## Ag$_2$CuSbSe$_4$(100) surface [I$\bar{4}$2m], 11.5 Å film
PBEsol results
calculated band gap: 0.0 eV

## ZnAl$_2$Se$_4$(101) surface [I$\bar{4}$2m], 14.6 Å film
BLYP results
electron affinity: 3.6 eV

## Sc3InGa2Al4N10 [C2]
MS0 results
mean electron effective mass: 0.34 m_e

## Sr2NiCu [P63/mmc]
HSE06 results
calculated band gap: 0.0 eV

## Zr$_4$IrGa(100) surface [I422], 13.2 Å film
r2SCAN+SOC results
work function: 3.2 eV

## Hf$_6$TiC$_7$ [R$\bar{3}$m], neutral vacant Hf site (site 3 of 3), 42-atom cell, from the pure elements
PET-OMat-S (machine-learned potential) results
formation energy: 9.2 eV

## Y4BSeS2 [Cmmm]
HSEsol results
bulk modulus: 93 GPa

## FePt$_5$Zn$_4$(101) surface [P4/mmm], 11.1 Å film
r2SCAN results
mean distance to the nearest neighbour: 2.591 Å
distance between the film's outermost nuclei: 10.52 Å
shortest distance between two atoms: 2.539 Å

## LuNi, (010) film, about 8 Å thick, with Sc for the outermost Lu
r2SCAN results
calculated band gap: 0.0 eV

## gamma2-Cr$_5$Al$_8$, Al-site Sn (next to 9 Al and 3 Cr), 1 in 16
PBEsol results
density of states within about 0.4 eV of the Fermi level: 0.779 states/eV per atom
spin polarisation near the Fermi level: -4.44 %
net spin moment of the cell: 4.163 μB
largest spin moment on one atom: 0.888 μB

## Cs$_2$MgSnTe$_4$(100) surface [I$\bar{4}$2m], 4.5 Å film
PBEsol+D3(BJ) results
calculated band gap: 1.6 eV

## Sr2Ag6In [P-3m1], (11-20) surface, 12.3 Å film
TM results
work function: 3.7 eV

## Al2PSb [Pmc21], (110) surface, 10.6 Å film
r2SCAN results
calculated smallest direct gap: 1.747 eV

## TiVSn$_2$S$_8$ [P2/m]
TM results
density of states within about 0.4 eV of the Fermi level: 0.332 states/eV per atom
spin polarisation near the Fermi level: 56.46 %
largest spin moment on one atom: 1.020 μB

## TiMo$_2$S$_3$Se$_3$ [Cm]
r2SCAN+D3(BJ) results
volume: 20 Å³/atom

## AgIn$_5$S$_4$Se$_4$ [P$\bar{4}$2m], In-site Al (next to 2 S and 2 Se), 1 in 10
AM05 results
remark: doubtful: it includes the strain energy of another functional's geometry
substitution energy: -0.8 eV